Computed values

| Formula | Symmetry | Case | Method | Remark | Result |
|---|---|---|---|---|---|
| TaV5CrGa | Pmm2 | - | r2SCAN meta-GGA | - | bulk modulus K 196 GPa |
| LaLuO3 | Pnma | Hf substituting for Lu, 1 in 8 | DFT (PBEsol) | - | net spin magnetic moment per cell 0.949 μ_B; largest atomic spin magnetic moment 0.149 μ_B |
| ordered Sr0.75Ca0.25Al2 | Cm | La_Sr center (next to 12 Al, 1 Ca and 3 Sr), 1/9 substitution | HSE06 hybrid DFT | - | ΔE_sub -0.9 eV |
| TaMoS2Se2 | P2/m | - | r²SCAN+D3(BJ) | - | density of electronic states g(E) within roughly 0.4 eV on either side of the Fermi level 0.473 states/eV per atom |
| InGaSTe | R3m | free-standing 2D crystal, 1 monolayer | HISS | doubtful | ionization energy 6.8 eV |
| MgCd5S2Se4 | R3 | Ga substituting for Cd (next to 1 S and 3 Se), 1 in 10 | HSE06 hybrid DFT | doubtful: it includes the strain energy of another functional's geometry | ΔE_sub 1.3 eV |
| K2AuP | Cmcm | Se substituting for P, 1 in 8 | r2SCAN meta-GGA | doubtful | ΔE_sub -0.2 eV |
| Sc2Rh4Pt2B | I4/mmm | - | r2SCAN meta-GGA | - | density of electronic states g(E) within roughly 0.4 eV on either side of the Fermi level 0.625 states/eV per atom |
| Ti5V3C2N2(010) surface | Cm | 6.8 Å thick film | PET-OMat-S (machine-learned potential) | - | surface formation energy 2.2 J/m² |
| Sr2Cu2CoO2S2 | I4/mmm | - | HSE06 hybrid DFT | doubtful: it includes the strain energy of another functional's geometry | formation energy per atom -1.5 eV per atom |
| La3Ir7Rh2 | R-3m | - | DFT (PBEsol) | - | formation energy per atom -0.5 eV per atom |
| Zr5Pb3P | P63/mcm | neutral V_Zr center (17-fold site), 36-atom host supercell | BEEF-vdW | - | density of electronic states g(E) within roughly 0.4 eV on either side of the Fermi level 0.603 states/eV per atom |
| YScPd2Ga2(11-20) surface | P-3m1 | 8.8 Å thick film | DFT (PBEsol) | - | surface formation energy 1.7 J/m² |
| CuGaAl | P4/nmm | - | PBEsol+D3(BJ) | - | density of electronic states g(E) within roughly 0.4 eV on either side of the Fermi level 0.281 states/eV per atom |
| VNi2Si3 | P-4m2 | - | DFT (PBEsol) | - | density of electronic states g(E) within roughly 0.4 eV on either side of the Fermi level 0.671 states/eV per atom |
| Ta2Ru3Pd3 | Pmmm | Pt substituting for Pd (next to 2 Pd, 6 Ru and 4 Ta), 1 in 12 | optPBE-vdW | - | ΔE_sub -0.7 eV |